DFT results

Fm-3m Cu(110) on R-3 ZnSnF6(01-12), fit 2
functional: r²SCAN+rVV10
shortest distance across: 2.00 Å
interface dipole: -1.25 eV

W<sub>0.75</sub>Mo<sub>0.25</sub>S<sub>2</sub>/PtTe<sub>2</sub> vdW heterojunction
functional: r²SCAN+rVV10 with HSE06 band edges
remark: this method failed a lab check: barrier for holes
hole barrier from the lower sheet into the upper: 1.33 eV

Fm-3m NbN(100) on R-3m Bi2GeTe4(0001)
functional: r²SCAN+rVV10
remark: this method failed a lab check: work of separation
work of separation: 0.628 J/m²

Fm-3m Ag(111) on C2/m Ca3V2O8(11-2)
functional: r²SCAN+rVV10
shortest distance across: 2.36 Å
interface dipole: 0.571 eV